Computed values

single-layer In2Se3 (α-In2Se3 prototype) (at -1% biaxial strain, in a form with sixfold metals and the middle anion moved along a lattice vector, on the polar form's lattice) was studied in DFT-PBEsol (remark: not checked against measurements), where its relative energy with respect to the polar structure equals -25.00 meV per 5-atom cell.
a free pair of neutral silicon and chromium atoms (lowest-lying state found, measured from the free-atom dissociation limit) was studied in scalar-relativistic ωB97M-V (remark: not checked against measurements), where its potential energy of interaction with the atoms 0.15 Å apart equals 11461.1 eV, its potential energy of interaction with the atoms 0.2 Å apart equals 6554.4 eV, its potential energy of interaction with the atoms 0.25 Å apart equals 4173.2 eV, its potential energy of interaction with the atoms 0.3 Å apart equals 2806.8 eV, its potential energy of interaction with the atoms 0.35 Å apart equals 1901.1 eV and its potential energy of interaction with the atoms 0.4 Å apart equals 1327.3 eV.
the gas-phase ion-pair formation e⁻ + GaMe2(NC4H8) → GaMe2⁻ + NC4H8⁺ (rearranged) + e⁻ (ligand: pyrrolidino) was studied in PBE0-D3(BJ)//ωB97X-D3(BJ) (remark: not checked against measurements), where its thermochemical threshold Eth(0 K) equals 7.62 eV.
[Ru(C5H7O2)(OH)(H2O)3]⁺ dissolved in water (octahedral, doublet, ligand bound by 2 carbonyl O; ligand, in any protonation state: acetylacetonate) was studied in ωB97M-V/SMD//B3LYP-D4 with no outer waters, where its HOMO energy equals -8.868 eV, its lowest unoccupied molecular orbital (LUMO) energy (state may be diffuse) equals -0.598 eV, its ΔG_solv (implicit solvent) equals -301.3 kJ/mol and its dipole moment relative to the centre of mass equals 3.93 D.
Within DFT-r2SCAN, Zn on Si's site in diamond cubic Si in Fd-3m (charge -2) is found to have a diagonal element of the isotropic on-site force-constant matrix of Zn of 9.5 eV/Å².
Within RPBE//rev-vdW-DF2, the reaction Ru(C2H5)Cp(CO)2* + O* → Ru(C2H5)Cp(CO)* + CO2* on Ru(0001) precovered with 7.5 O per nm² (1.59 nm² surface supercell) (remark: an adsorbed state may be short-lived; the barrier may be too low, as DFT didn't follow the whole path) is found to have an activation barrier with respect to the separately adsorbed reactants of 1.71 eV.
An O atom (bonded to H and C, and to 2 Mo of the surface) of intact adsorbed hexafluoroacetylacetone (enol) on clean Mo(110) surface (coverage = 0.89/nm2) was studied in r2SCAN ΔSCF on r2SCAN+rVV10 geometries (remark: not checked against measurements), where its core-level O 1s binding-energy shift (relative to O bonded to H and C in gaseous Hhfac, after adding the adsorbate-free surface's work function) equals -1.87 eV, its initial-state part of the O 1s shift (relative to O bonded to H and C in gaseous Hhfac, after adding the adsorbate-free surface's work function) equals 0.87 eV and its final-state (screening) part of the O 1s shift (relative to O bonded to H and C in gaseous Hhfac, after adding the adsorbate-free surface's work function) equals -2.74 eV.
An O atom (neighbours In at 2.10 Å (which has 4 O), In at 2.15 Å (5 O), In at 2.18 Å (5 O), Zn at 2.38 Å (5 O); 2.52 Å from the defect) at interstitial H (charge 0; as H on metal; nearest metals Zn at 1.8 Å, In at 2.1 Å, In at 2.7 Å, Ga at 3.2 Å and In at 3.5 Å) in non-crystalline InGaZnO4 formed by cooling at 270 kelvin per picosecond was studied in LAK on r2SCAN geometries (remark: a learned potential made the glass; the structure isn't a minimum in HSE06; this form is never the stable one in HSE06), where its s-like net spin within the atom's PAW radius equals 0.003 electrons and its l = 1 projected spin population in the atom's PAW augmentation sphere equals 0.118 electrons.